Calculated properties

When cubic Ag2LiRhH6 (Fm-3m, no. 225) is calculated with DFT-LDA, the average high-frequency dielectric constant is 7.891, the n_avg (long-wavelength limit, mean over directions) is 2.809 and the n_e − n_o is 0.000.
We ran DFT (PBEsol) on trigonal Ti3Pt3Pb2Si (P3m1, no. 156) (remark: doubtful) and found that its average high-frequency dielectric constant is 21.98, its average κ_L at 300 K is 7.831 W/m-K, its lattice thermal conductivity perpendicular to the c axis at 300 K is 8.422 W/m-K, its κ_ph ∥ c at 300 K is 6.650 W/m-K, its average lattice thermal conductivity of the isotopically pure crystal at 300 K is 7.878 W/m-K and its n_avg (long-wavelength limit, mean over directions) is 4.688.
We ran DFT (PBEsol) on CsRbAgSb (Ama2) (-1.5% biaxial strain in the (001) plane) (remark: doubtful) and found that its average high-frequency dielectric constant is 7.250 and its n_avg (long-wavelength limit, mean over directions) is 2.692.
When monoclinic RbNaZnS2 (C2/c, no. 15) is calculated with r2SCAN+D3(BJ), the average high-frequency dielectric constant is 3.714 and the n_avg (long-wavelength limit, mean over directions) is 1.927.
We ran r2SCAN+D4 on two-layer pseudowollastonite (monocalcium silicate) (C2/c, no. 15) ((001) biaxial strain, ε = +2%) and found that its average high-frequency dielectric constant is 2.693 and its n_avg (long-wavelength limit, mean over directions) is 1.641. When unstrained CaSiO3 (pseudowollastonite, C2/c) is measured, the refractive index is 1.611 (at 589 nm).
We ran DFT (PBEsol) on monoclinic InHOS (P21/m, no. 11) and found that its average high-frequency dielectric constant is 4.930 and its n_avg (long-wavelength limit, mean over directions) is 2.220.
When Mg2CuInS4 (I-42m) is calculated with DFT (PBEsol) (remark: doubtful), the average high-frequency dielectric constant is 6.348, the average κ_L at 300 K is 8.860 W/m-K, the lattice thermal conductivity perpendicular to the c axis at 300 K is 9.668 W/m-K, the κ_ph ∥ c at 300 K is 7.245 W/m-K, the average lattice thermal conductivity of the isotopically pure crystal at 300 K is 8.927 W/m-K and the n_avg (long-wavelength limit, mean over directions) is 2.520.
When rhombohedral CsRb2BiF6 (R3, no. 146) is calculated with DFT (PBEsol), the average high-frequency dielectric constant is 2.300, the n_avg (long-wavelength limit, mean over directions) is 1.517 and the n_e − n_o is -0.013.
We ran r2SCAN meta-GGA on orthorhombic Ga2AlBP4 (Amm2, no. 38) (-1.5% [010] uniaxial strain) (remark: doubtful) and found that its average high-frequency dielectric constant is 9.265 and its n_avg (long-wavelength limit, mean over directions) is 3.044.
We ran DFT (PBEsol) on orthorhombic CdMgSTe (Pmm2, no. 25) (remark: doubtful) and found that its average high-frequency dielectric constant is 6.229 and its n_avg (long-wavelength limit, mean over directions) is 2.496.
We ran r2SCAN meta-GGA on orthorhombic Cd4Te3Se (Amm2, no. 38) (remark: doubtful) and found that its average high-frequency dielectric constant is 6.825 and its n_avg (long-wavelength limit, mean over directions) is 2.612.
We ran DFT (PBEsol) on triclinic Sn3Pb5O12 (P1, no. 1) (remark: doubtful) and found that its average high-frequency dielectric constant is 7.411 and its n_avg (long-wavelength limit, mean over directions) is 2.722.
We ran DFT (PBEsol) on monoclinic Ag2Al2Se3Te (C2, no. 5) (remark: doubtful) and found that its average high-frequency dielectric constant is 7.886 and its n_avg (long-wavelength limit, mean over directions) is 2.808.
When orthorhombic KNbO3 (potassium metaniobate) (Amm2, no. 38) ((001) biaxial strain, ε = +2.4%) is calculated with DFT-LDA, the average high-frequency dielectric constant is 5.387 and the n_avg (long-wavelength limit, mean over directions) is 2.321. Experiment gives unstrained KNbO3 (Amm2) an electronic permittivity of 4.5 (single crystal, at 1060 nm, square of refractive index at 1.06 um) and a refractive index of 2.33 (at 633 nm).
We ran SOGGA on Mg2Zn2S3Se (P3m1) and found that its average high-frequency dielectric constant is 5.332, its n_avg (long-wavelength limit, mean over directions) is 2.309 and its n_e − n_o is -0.042.
When rhombohedral Sr2NaO2Br (R-3m, no. 166) is calculated with r2SCAN+D4, the average high-frequency dielectric constant is 3.129, the n_avg (long-wavelength limit, mean over directions) is 1.769 and the n_e − n_o is -0.068.